DFT results

ordered ReS0.5Se1.5 (space group P-3m1) / r2SCAN+rVV10 / volume: 19.4 Å³/atom